Simulation summary

compound & space group & system & experiment & theory & calculated width of the largest electronic gap close to EF [eV] & calculated energy separation between the highest filled and lowest empty states [eV] \\
\hline
monoclinic Cu2ZnSiS4 & Pc & substitutional germanium impurity at the silicon site, 1 out of 4 & undoped Cu2ZnSiS4 (wurtz-stannite, Pmn21): band gap = 3.1 eV (indirect, E parallel to c, extrapolated to 0 K) & HSE06 hybrid DFT & 2.607 & 2.607 \\